Calculated properties

crystal, space group, system, functional, remark, result
MgCd3S3Se, P3m1, +2.4% biaxial strain in the (0001) plane, PET-MAD-S 1.6 (machine-learned potential), -, volume 26.1 Å³ per atom
Bi3GaHf2, #115, -, DFT-HSE06, -, formation energy -0.25 eV per atom
BaHfP2, #166, -, DFT-PBEsol, -, lowest optical phonon at the zone centre (negative if imaginary) 88.14 cm⁻¹
YCuOSe, P4/nmm, at 5 GPa, DFT-PBEsol, -, volume 15.1 Å³ per atom
In3GaTe4, R3m, -, MACE-MPA-0+D3(BJ) (machine-learned potential), -, volume 33.8 Å³ per atom
Bi4Cd2GeSi, #82, at 3 GPa, PBEsol+D3(BJ), -, density of states within about 0.2 eV of the Fermi level 0.073 states/eV per atom
HgSSe2Zn2, #8, -, MGGAC, -, hole mass (harmonic mean over directions) 0.376 m_e
AgLuO, #129, -, AM05, without LO-TO splitting, highest zone-center phonon frequency 578 cm⁻¹